Simulation summary

Compound  Symmetry  Case  Functional  Remark  Result
HfO3  Cmcm  -  optB88-vdW  doubtful  hole mass (harmonic mean over directions) 3.140 m_e
monoclinic AgBi$_{3}$O$_{6}$  P2/m  cell parameters taken from CuBi$_{3}$O$_{6}$  MGGAC  doubtful  hole mass (harmonic mean over directions) 2.043 m_e
rhombohedral AlO$_{3}$Sc  R-3c  -  WC  -  hole mass (harmonic mean over directions) 0.915 m_e
trigonal CdS$_{7}$SeZn$_{7}$  P3m1  -  PBEsol+D3(BJ)  -  hole mass (harmonic mean over directions) 0.436 m_e
Na4CdAs2  R-3m  +2.4% biaxial strain in the (0001) plane, other dimensions held  optB88-vdW  -  hole mass (harmonic mean over directions) 0.631 m_e; energy relative to the unstrained cell 5.530 meV/atom; mean in-plane stress, positive in tension 1.216 GPa
trigonal CrO$_{6}$RbTe  P312  -  mBJ  doubtful  hole mass (harmonic mean over directions) 3.829 m_e
monoclinic O$_{4}$TiZr  C2/m  uniaxial strain ∥ [001]: -1.5%  DFT-r2SCAN  -  hole mass (harmonic mean over directions) 2.981 m_e; median energy of the optical transitions 7.376 eV; energy relative to the unstrained cell 1.774 meV/atom; uniaxial stress, positive in tension -2.632 GPa
hexagonal O$_{9}$Si$_{4}$Sr  P-6c2  -  DFT-PBEsol  -  hole mass (harmonic mean over directions) 1.994 m_e; shear modulus (Hill average) 72.69 GPa; Young's modulus (Hill average) 185.6 GPa; elastic constant C11 217.6 GPa; elastic constant C12 70.70 GPa
trigonal CdS$_{2}$Zn  P3m1  -  DFT-PBEsol  -  hole mass (harmonic mean over directions) 0.418 m_e
rhombohedral CoRh$_{3}$S$_{4}$Sb$_{4}$  R3  cell parameters taken from CoRh$_{3}$As$_{4}$S$_{4}$  TASK  -  hole mass (harmonic mean over directions) 0.365 m_e
triclinic AlGaSSeTe  P1  -  vdW-DF3-opt2  -  hole mass (harmonic mean over directions) 0.543 m_e
monoclinic CaO$_{6}$V$_{2}$  C2/m  -  MS0  doubtful  hole mass (harmonic mean over directions) 3.419 m_e
tetragonal Ag$_{2}$MgSe$_{4}$Zr  I-4  -  AM05  -  hole mass (harmonic mean over directions) 1.055 m_e
triclinic Cu$_{2}$HO$_{4}$P  P1  -  DFT-r2SCAN  -  hole mass (harmonic mean over directions) 3.026 m_e
triclinic Cu$_{2}$GeS$_{2}$Se$_{2}$Zn  P1  -  DFT-r2SCAN  -  hole mass (harmonic mean over directions) 0.309 m_e
Lu3YO6  R-3  on the lattice of Lu3ScO6  DFT-PBEsol  doubtful  hole mass (harmonic mean over directions) 1.712 m_e
monoclinic AlO$_{8}$Ta$_{2}$Y  P2  -  DFT-PBEsol  -  hole mass (harmonic mean over directions) 1.920 m_e; median energy of the optical transitions 8.257 eV
orthorhombic BrCl$_{3}$Cs$_{2}$Yb  Cmcm  -  DFT-r2SCAN  -  hole mass (harmonic mean over directions) 1.846 m_e; energy relative to the Immm order -34.19 meV/atom
KCu2PSe4  I222  -  MGGAC  -  hole mass (harmonic mean over directions) 0.621 m_e
tetragonal BaCl$_{4}$Sn  P4/mmm  -  GAM  -  hole mass (harmonic mean over directions) 1.542 m_e
orthorhombic O$_{2}$Te  Ima2  +1.5% shear deformation between [001] and [100]  DFT-r2SCAN  -  hole mass (harmonic mean over directions) 1.714 m_e; energy relative to the unstrained cell 0.113 meV/atom; shear stress 0.157 GPa
tetragonal CdCs$_{2}$GeO$_{4}$  I-4  -  rMGGAC  doubtful  hole mass (harmonic mean over directions) 3.477 m_e
chalcopyrite AgAlS$_{2}$  -  +3% shear deformation between [110] and [001]  DFT-PBEsol  -  hole mass (harmonic mean over directions) 0.695 m_e; energy relative to the unstrained cell 1.481 meV/atom; shear stress 0.774 GPa
orthorhombic B$_{6}$NP$_{5}$  Pmm2  (001) in-plane biaxial strain of +3%, no out-of-plane cell relaxation  DFT-r2SCAN  -  hole mass (harmonic mean over directions) 0.285 m_e; median energy of the optical transitions 6.435 eV; energy relative to the unstrained cell 25.74 meV/atom; mean in-plane stress, positive in tension 12.37 GPa